First-principles data

| compound | symmetry | system | experiment | method | remark | result |
|---|---|---|---|---|---|---|
| 4H-SiC | - | Ge<sub>Si</sub> defect, polytype 4H, site Si_h, charge state 0, N<sub>def</sub> = 1E20 cm^-3 | - | HSE06 (partly with r2SCAN force constants) + T-matrix and Boltzmann transport | the same calculation in r2SCAN missed its lab check | mean phonon-defect scattering rate from the force-constant change alone (2 THz) 0.0016 ns⁻¹; mean phonon-defect scattering rate from the force-constant change alone (3 THz) 0.011 ns⁻¹; mean phonon-defect scattering rate from the force-constant change alone (4 THz) 0.044 ns⁻¹; mean phonon-defect scattering rate from the force-constant change alone (6 THz) 0.45 ns⁻¹; mean phonon-defect scattering rate from the force-constant change alone (8 THz) 4.2 ns⁻¹; mean phonon-defect scattering rate from the force-constant change alone (12 THz) 5.4 ns⁻¹ |
| clean Ir(111) surface | - | N atom (bonded to 3 C, and to Ir of the surface) of intact adsorbed NMe3, adsorbed at an areal density of 0.98/nm² | - | PBEsol ΔSCF on r2SCAN+rVV10 geometries | its lab check passed, but had no case like this | core-level N 1s binding energy (from the Fermi level, calibrated to one measured line) 400.14 eV |
| ZrO<sub>2</sub>:Ga,Nb (3.12 and 3.12 cat%, respectively) in the monoclinic P21/c phase | - | no applied stress, one SQS realization with cell contents Zr<sub>30</sub>GaNbO<sub>64</sub> | - | DFT (LDA) | - | mean static permittivity (at fixed strain) 20.0; lowest principal static permittivity (at fixed strain) 16.3; middle principal static permittivity (at fixed strain) 20.8; highest principal static permittivity (at fixed strain) 22.8 |
| calcium and titanium co-doped zinc blende GaN, 25 at.% Ca and 25 at.% Ti on the cation sublattice | - | no applied stress, one SQS realization with cell contents Ga<sub>24</sub>Ca<sub>12</sub>Ti<sub>12</sub>N<sub>48</sub> | - | r2SCAN+rVV10 | - | effective coordination number of N 3.4; mean bond length of N 1.975 Å |
| rutile SnO2 | P42/mnm | Zn on Sn's site, charge -2, no free-carrier scattering, 1e20 defects/cm³, 300 K, relaxation-time approximation | - | r2SCAN + T-matrix and Boltzmann transport | this method missed its lab check on dopants that give free carriers; the defect's scattering is probably a little low; the change in the bonds probably reaches beyond the atoms calculated | phonon frequency (below which 50% of the heat is carried) 2.8 THz; phonon mean free path (below which 50% of the heat is carried) 81 nm |
| acetone adsorbed on bare TiN(100) | - | 0.86 intact molecules per nm² | - | vdW-DF2 | the same calculation in r2SCAN+rVV10 missed its lab check | adsorption energy (negative if bound) -0.95 eV |
| clean Ru(0001) surface | - | HfCl4 adsorbed on a full inhibitor layer of 1-hexyne (bound by BuCCH → C6H9* + ½ H2; 6.3 per nm²), less one molecule per cell,, 10 Pa gas pressure, 1.57 nm² cell | - | transition-state theory on rev-vdW-DF2//r2SCAN+rVV10 | not checked against measurements; with estimated vibrations | log10 of the equilibrium fractional coverage by the intact molecule, ignoring reactions (250 °C) -10.4 |
| V replacing S in isolated single-layer 2H-MoS<sub>2</sub> | - | - | - | rev-vdW-DF2 | not checked against measurements | formation energy when neutral (from bcc V and α-S) 4.04 eV |
| single Ga atom on freestanding pristine monolayer 1H-NbS<sub>2</sub> | - | - | - | r2SCAN+rVV10 on rev-vdW-DF2 geometries | this method missed its lab check; noisy, as this method makes the sheet falsely magnetic | binding energy (at its deepest site, against the free atom, positive if bound) 3.22 eV; energy relative to the free atom (at the transition state for passing through) 1.10 eV |
| isolated neutral Fe–As diatomic system | - | pair energy minus the sum of the isolated-atom energies, lowest state found | - | scalar-relativistic LDA | not checked against measurements | interaction energy (0.25 Å apart) 8951.5 eV; interaction energy (0.3 Å apart) 5837.4 eV; interaction energy (0.35 Å apart) 3997.6 eV; interaction energy (0.4 Å apart) 2694.8 eV; interaction energy (0.45 Å apart) 1869.2 eV; interaction energy (0.5 Å apart) 1339.3 eV |
| amorphous InGaZnO_x (In/Ga/Zn molar ratio 1/1/4) | - | Zn atom (neighbours O at 1.93, 1.94 and 2.12 Å; H at 1.64 Å; nearest metal Zn at 2.90 Å; 1.64 Å from the defect) at an O vacancy holding one H (charge +1; as H on metal; the missing O was bonded to 4 Zn; nearest metals Zn at 2.1 Å, Zn at 2.3 Å, Zn at 2.4 Å, Zn at 2.6 Å and Zn at 3.3 Å) | - | HSE06 on r2SCAN geometries | such values missed their lab check; a learned potential made the glass; includes a lasting rearrangement of the glass | quadrupole coupling C_Q of ⁶⁷Zn 22.6 MHz; field-gradient asymmetry η 0.59 |
| (100) crystal face of the δ form of ZnCl<sub>2</sub> | - | reaction Zn(NMe2)* + Cl* + HNMe2(g) → Zn(NMe2)2* + HCl(g) at a top Zn atom (originally bonded to 4 Cl), in-plane supercell area: 1.82 nm2 | - | HSE06-D3(BJ)//r2SCAN+rVV10 | not checked against measurements | reaction energy of the ligand's uptake 0.93 eV |
| Ta2O5 | C2/m | - | Ta2O5 (phase not stated): band gap 4.0 eV (n-type) | RPBE//rev-vdW-DF2 | has imaginary modes; on a k-mesh that can miss the band edges | calculated band gap 2.41 eV |
| AlBrCl<sub>3</sub>(ads) on Al<sub>3</sub>Sc(111) with Al/Sc termination | - | - | - | rev-vdW-DF2 | this method missed its lab check | formation energy (against Al(s), HBr(g), HCl(g) and H2(g)) -5.98 eV |
| bare, unpassivated (110) RuAl | - | Cl atom (bonded to Mo) of intact adsorbed MoCl5, adsorbed at an areal density of 1.00/nm² | - | r2SCAN ΔSCF on r2SCAN+rVV10 geometries | not checked against measurements; at best metastable, as a reacted form is lower; a charge-transfer final state, so the main line may lie higher | core-level Cl 2p3/2 binding-energy shift (relative to Cl bonded to H in gaseous HCl, after adding the adsorbate-free surface's work function) -5.69 eV; final-state (screening) part of the Cl 2p3/2 shift (relative to Cl bonded to H in gaseous HCl, after adding the adsorbate-free surface's work function) -4.03 eV |
| tetragonal (P42/nmc) ZrO2 with Ti on 6.25% of the cation sites | - | clamped to the polar phase's (001) plane at -1% biaxial strain, in its own lowest orientation, one quasi-random Zr30Ti2O64 cell | - | r2SCAN+rVV10 | - | effective coordination number of Ti 4.3; mean bond length of Ti 1.897 Å; effective coordination number of Zr 6.6; mean bond length of Zr 2.142 Å; effective coordination number of O 3.2; mean bond length of O 2.122 Å |
| tetragonal P42/nmc phase of Hf<sub>0.5</sub>Zr<sub>0.5</sub>O<sub>2</sub> with La (12.5% of cation sites) and Ce (6.25% of cation sites), charge-balanced by vacancies on 3.12% of the O sublattice | - | no applied stress, one SQS realization with cell contents Hf<sub>13</sub>Zr<sub>13</sub>La<sub>4</sub>Ce<sub>2</sub>O<sub>62</sub> | - | r2SCAN+rVV10 | the tetragonal cell is distorted, and is tetragonal only on average | density 7.912 g/cm³; effective polar phonon frequency 246 cm-1 |
| low-density a-InGaZnO<sub>4</sub> (ρ = 5.24 g/cm³) | - | O atom (bonded to 3 In and 1 Zn at 2.02 to 2.22 Å), defect-free, melt-quenched sample 2 | - | HSE06 on r2SCAN geometries | such values missed their lab check; a learned potential made the glass | quadrupole coupling C_Q of ¹⁷O 1.82 MHz |
| gas-phase reaction Si(CH3)2(N(CH3)2)2 + cyclo[OSiH2OSiH2OSiH2] → Si(CH3)2(N(CH3)2)(OSiH2OSiH2OSiH2N(CH3)2) | - | second reactant: a molecular model of a siloxane ring of three Si; surface modeled: silica | - | ωB97M-V//ωB97X-D3(BJ) | - | Eckart tunneling factor at the highest transition state (100 °C) 1; Eckart tunneling factor at the highest transition state (200 °C) 1; Eckart tunneling factor at the highest transition state (300 °C) 1; Eckart tunneling factor at the highest transition state (400 °C) 1 |
| amorphous InGaZnO_x (In/Ga/Zn molar ratio 3/1/1) | - | O atom (bonded to 2 In and 1 Zn; 2.84 Å from the defect) at interstitial H (charge +1; as a hydroxyl; nearest metals Ga at 2.4 Å, Zn at 2.7 Å, Zn at 2.8 Å, Zn at 2.9 Å and Ga at 3.0 Å) | - | DFT-r2SCAN | such values missed their lab check; a learned potential made the glass | quadrupole coupling C_Q of ¹⁷O 5.46 MHz; field-gradient asymmetry η 0.29 |
| β-Ga<sub>2</sub>O<sub>3</sub> | C2/m, No. 12 | V<sub>O</sub>–In<sub>Ga</sub>, charge 0, on the O site with 3 Ga at 1.84 to 1.94 Å and the Ga site with 4 O at 1.84 to 1.87 Å, atom: Ga with 3 O at 1.86 to 1.91 Å and 1 In at 2.56 Å, 1.7 Å from the defect | - | DFT-r2SCAN | - | Bader charge of Ga (ground state) 1.40 e; change in the Bader charge of Ga (from the perfect crystal) -0.51 e |
| CO adsorbed on Mo(111) | - | - | - | detailed balance with unit sticking on optB88-vdW//rev-vdW-DF2 | the same calculation in rev-vdW-DF2 missed its lab check on binding energies | log10 of the desorption rate constant in s⁻¹ (200 °C) -3.8; log10 of the desorption rate constant in s⁻¹ (300 °C) -0.3; log10 of the desorption rate constant in s⁻¹ (400 °C) 2.1 |
| pseudomorphic Ru on Ni(110) | - | - | - | RPBE | the same calculation in r2SCAN+rVV10 missed its lab check on wetting; the program warned about an electronic state | energy per atom to add monolayer 1 from the unstrained bulk metal (negative if it wets) 0.67 eV; energy per atom to add monolayer 2 from the unstrained bulk metal 0.30 eV; energy per atom to add monolayer 3 from the unstrained bulk metal 0.54 eV; change in surface energy from the first monolayer, against the bulk metal 1.21 J/m²; binding energy per atom of the first monolayer against free atoms (positive if bound) 5.30 eV; energy per atom to bury the first monolayer under the substrate's top layer -0.32 eV |
| a free-standing (001) film of 6 cation layers cut from monoclinic (P21/c) HfO2 | - | 2×1 cell, bare, doped with 1 Ti for Hf per 53 Å² cell, dopants in the outermost cation layer | - | r2SCAN+rVV10 | not checked against measurements | mean effective coordination number of Ti 4.2; mean bond length of Ti 1.895 Å; mean Bader charge of Ti 2.26 e; mean change in the bond vectors far from the dopants 0.00 Å |